Calculated properties

We ran r2SCAN-D4//ωB97X-D3(BJ) on gaseous V(NEtMe)4 (name: tetrakis(ethylmethylamido)vanadium) (remark: not checked against measurements) and found that its vertical ionization energy is 6.10 eV, its ionization energy (adiabatic) is 5.34 eV, its adiabatic EA is 0.28 eV and its anion VDE is 0.64 eV.
When a surface Ru atom (bonded to 9 Ru, and to F of the adsorbate; 1.2 Å below the adsorbate-free surface's top heavy atom) beside reacted CF2 (split into CF (on Ru) and F (on Ru)) on Ru(0001) surface with a 1/4 ML p(2×2) oxygen adlayer in hcp hollow sites (adsorbed at a surface density of 0.99 × 10¹⁴ per cm²) is calculated with r2SCAN+rVV10 (remark: other products may be lower), the shortest Ru–Ru bond length is 2.55 angstrom, the Ru-Ru bond length (max) is 2.74 angstrom and the bond length between surface Ru and adsorbate F is 2.08 angstrom.
When gaseous Zr(MeCp)2(OMe)⁺ (singlet, cation of: methoxobis(methylcyclopentadienyl)zirconium) is calculated with ωB97X-D3(BJ), the Hirshfeld atomic charge of Zr is 0.72 e, the Hirshfeld charge on each methylcyclopentadienyl ligand is 0.20 e and the methoxo ligand charge (Hirshfeld) is -0.12 e.
We ran HSE06 on a substitutional silicon impurity at the hafnium site adjacent to an oxygen interstitial in ordered Hf0.5Zr0.5O2 [No. 7] (atomically ordered alloy, global-minimum geometry for each charge state q) (remark: not checked against measurements) and found that its relaxation volume of the defect with charge 0 is 4.2 Å3, its formation energy sensitivity to equibiaxial tensile strain in the (001) plane for the defect with charge 0, ∂E_form/∂ε is -199 meV/% and its slope of defect formation energy vs. axial tensile strain, uniaxial stress in the [100] direction, q = 0 is -50 meV/%.
We ran B2GP-PLYP-D3(BJ)//ωB97X-D3(BJ) on gaseous 2-C5F8 (name: octafluoro-2-pentyne) (remark: not checked against measurements) and found that its anion VDE is 2.40 eV.
We ran HSE06 on In_B–V_N complex in free-standing monolayer h-BN (remark: depends on the cell's size; not checked against measurements) and found that its formation energy when neutral (from solid In, α-B and N2 gas) is 9.79 eV.
We ran PBEsol on rescaled r2SCAN geometries on a suspended (100)-oriented film, 1.79 nm in thickness, of nickel disilicide (NiSi2) [No. 225] (13 atomic layers, symmetric Si termination) and found that its g(E_F), electronic density of states per atom at the Fermi level is 0.362 states/(eV atom).
We ran rev-vdW-DF2 on the reaction HCOOH* → COOH* + H* on Mo(321) and found that its C-H separation at the saddle point for the dissociating bond is 1.41 angstrom, its magnitude of the imaginary frequency at the transition state in the rigid-slab approximation is 489 cm^-1, its net Bader charge of the adsorbate at the transition state is -0.92 e and its ZPE(TS) − ZPE(reactant state) is -0.13 eV.